First-principles data

1. monoclinic HfO2, F-Sc pair (FO–ScHf), charge -1, spin 1/2, on the O site with 3 Hf at a mean 2.08 Å, about C1 symmetry, nucleus: Hf with 6 O at 2.07 to 2.28 Å and 1 F at 2.19 Å, with the most spin: DD-PBE0 on HSE06 geometries integrated spin magnetization in the atom's Voronoi volume 0.273 electrons
2. 4H-SiC [P63mc, no. 186], Al-B pair (AlSi–BC), 4H polytype, charge +1, spin 1/2, on the hexagonal site of Si and the quasi-cubic site of C, about Cs symmetry, nucleus: Si with 3 C at 1.87 to 1.90 Å and 1 B at 1.93 Å, 1.93 Å from the atom with the most spin: PBEsol on HSE06 geometries (remark: this charge is never the stable one; probably depends on the cell's size) integrated spin magnetization in the atom's Voronoi volume 0.003 electrons
3. monoclinic ZrO2, Cl-vacancy pair (ClO–VO), charge +2, spin 1/2, on the O site with 3 Zr at a mean 2.09 Å and the O site with 3 Zr at a mean 2.09 Å, about C1 symmetry, nucleus: Zr with 6 O at 2.03 to 2.28 Å, 3.48 Å from the atom with the most spin: DD-PBE0 on HSE06 geometries integrated spin magnetization in the atom's Voronoi volume 0.224 electrons
4. Ge, substitutional Hg (HgGe), at the measured lattice, charge -1, spin 1/2, about Cs symmetry, nucleus: Ge with 4 Ge at 2.45 Å, 3.94 Å from the atom with the most spin, mean of 2 alike: HSE06 (remark: probably depends on the cell's size; sensitive to the k-mesh) integrated spin magnetization in the atom's Voronoi volume 0.033 electrons, site-projected net spin of s character (PAW sphere) 0.002 electrons, PAW-sphere p spin population of the atom 0.019 electrons, d-projected spin magnetization within the atom's PAW sphere 0.001 electrons
5. zinc blende Si0.5Ge0.5, Zn-for-Si substitution (ZnSi), an ordered alloy, charge -1, spin 1/2, about Cs symmetry, nucleus: Ge with 3 Si at 2.38 to 2.39 Å and 1 Zn at 2.50 Å, with the most spin: DD-PBE0 on HSE06 geometries (remark: probably depends on the cell's size) integrated spin magnetization in the atom's Voronoi volume 0.169 electrons
6. hexagonal La2O3, Cu-for-La substitution (CuLa), charge +1, spin 1/2, about C1 symmetry, nucleus: La with 7 O at 2.29 to 2.70 Å, 2.68 Å from the atom with the most spin: DD-PBE0 on HSE06 geometries (remark: a lower, rearranged state exists) integrated spin magnetization in the atom's Voronoi volume 0.012 electrons
7. cubic Y2O3 [Ia-3, no. 206], Hf-Hf pair (HfY–HfY), charge -1, spin 1/2, on the Y site with 6 O at a mean 2.28 Å and the Y site with 6 O at a mean 2.28 Å, about C1 symmetry, nucleus: Hf with 5 O at 2.07 to 2.26 Å, part of the defect, 3.88 Å from the atom with the most spin: PBEsol on HSE06 geometries integrated spin magnetization in the atom's Voronoi volume 0.009 electrons
8. ordered Hf0.5Zr0.5O2 [Pc, no. 7], Y-H pair (Y_Zr–H_i), polar orthorhombic phase, Hf and Zr in alternate (001) planes, charge +1, spin 1/2, about C1 symmetry, nucleus: Y with 8 O at 2.14 to 3.02 Å and 1 H at 2.74 Å, part of the defect, 2.4 Å from the atom with the most spin: r2SCAN on HSE06 geometries (remark: a lower, rearranged state exists) integrated spin magnetization in the atom's Voronoi volume -0.001 electrons
9. AlN, Be-Li pair (BeAl–LiAl), charge -1, spin 1, about C1 symmetry, nucleus: Al with 4 N at 1.85 to 1.92 Å, 3.09 Å from the atom with the most spin: DD-PBE0 on HSE06 geometries integrated spin magnetization in the atom's Voronoi volume -0.001 electrons
10. Si, Au-Fe pair (Au_Si–Fe_i), charge +1, spin 1, about Cs symmetry, nucleus: Si with 4 Si at 2.34 to 2.40 Å and 1 Fe at 2.57 Å, 2.57 Å from the atom with the most spin: PBEsol on HSE06 geometries (remark: another electronic state than HSE06's; may be spin-contaminated) integrated spin magnetization in the atom's Voronoi volume 0.039 electrons
11. rutile SnO2 [P42/mnm], Co on Sn's site, charge -1, spin 2, about D2h symmetry, nucleus: Sn with 6 O at 2.03 to 2.09 Å, 3.68 Å from the atom with the most spin, mean of 4 alike: PBEsol on HSE06 geometries integrated spin magnetization in the atom's Voronoi volume 0.003 electrons
12. diamond (C), substitutional Tc (TcC), charge 0, spin 1/2, about D2d symmetry, nucleus: C with 4 C at 1.50 to 1.56 Å, 2.59 Å from the atom with the most spin, mean of 8 alike: r2SCAN on HSE06 geometries integrated spin magnetization in the atom's Voronoi volume 0.007 electrons
13. cubic GaP, Tc on Ga's site, charge -1, spin 1/2, about C3v symmetry, nucleus: P with 1 Tc at 2.33 Å and 3 Ga at 2.34 Å, 2.33 Å from the atom with the most spin: HSE06 integrated spin magnetization in the atom's Voronoi volume 0.068 electrons, site-projected net spin of s character (PAW sphere) 0.002 electrons, PAW-sphere p spin population of the atom 0.017 electrons, d-projected spin magnetization within the atom's PAW sphere 0.003 electrons